Computed values

With optB88-vdW//rev-vdW-DF2, we obtain for the reaction Ir(acac)(CO)2* → Ir(CO)2* + acac* on Ir(111) precovered with 23.0 B per nm² (1.61 nm² cell, acac: acetylacetonate) (remark: the same calculation in rev-vdW-DF2 missed its lab check on clean surfaces' barriers; the layer has a lower arrangement that the search missed; the search may have missed a lower arrangement of the layer; DFT didn't follow the whole path) a forward activation barrier from the adsorbed reactant of 0.67 eV, an energy of the activated complex relative to the reactant in the gas phase of -1.88 eV and a ΔETS relative to the clean surface (gas-phase reference for both) of -0.10 eV. With optB88-vdW//rev-vdW-DF2, we obtain for the reaction Al(N(CH3)2)(dmap)* → Al(dmap)* + N(CH3)2* on Al/Cu-terminated η2-CuAl(001) (axes b < c < a) (dmap: 1-dimethylamino-2-propoxide) (remark: the same calculation in rev-vdW-DF2 missed its lab check) a forward activation barrier from the adsorbed reactant of 1.20 eV. With r2SCAN+rVV10//rev-vdW-DF2, we obtain for the reaction HfCp2Cl* → HfCpCl* + (Cp)* on Si-terminated HfSi(210) (axes b < c < a) (remark: the same calculation in rev-vdW-DF2 missed its lab check) a forward activation barrier from the adsorbed reactant of 0.37 eV. With optB88-vdW//rev-vdW-DF2, we obtain for CCHCC* → CHCC* + C* on the (101) facet of θ-CuAl2, Al/Cu-terminated (remark: the same calculation in rev-vdW-DF2 missed its lab check; the surface itself rearranges) a forward activation barrier from the adsorbed reactant of 0.96 eV. Calculations on breakdown of CHCHCHCHC already adsorbed on platinum (111) into CHCHCHC* and CH* with r2SCAN+rVV10//rev-vdW-DF2 (remark: the same calculation in rev-vdW-DF2 missed its lab check) yield a forward activation barrier from the adsorbed reactant of 1.32 eV. With optB88-vdW//rev-vdW-DF2, we obtain for the reaction AlBrCl* → AlBr* + Cl* on Al-terminated D023-ZrAl3(110) (remark: the same calculation in rev-vdW-DF2 missed its lab check) a forward activation barrier from the adsorbed reactant of 0.28 eV. With RPBE//rev-vdW-DF2, we obtain for SiHCl3(ads) → SiCl3(ads) + H(ads) on MoSi2(112) (tetragonal, Si termination, F precoverage 14.5 nm⁻²) (slab area 1.24 × 10⁻¹⁴ cm² per cell) (remark: the surface itself rearranges; the layer has a lower arrangement that the search missed; the layer rearranges into a higher form than its reference, and a lower one may exist; may include a further rebuilding of the surface; the reactant is unbound in this method, so this means little) a forward activation barrier from the adsorbed reactant of 2.26 eV. Calculations on Al(CH2CHCH2)(N(CH3)2)* → Al(CH2CHCH2)* + N(CH3)2* on the Al-terminated Ni2Al3(10-11) surface with optB88-vdW//rev-vdW-DF2 (remark: the same calculation in rev-vdW-DF2 missed its lab check) yield a forward activation barrier from the adsorbed reactant of 0.82 eV.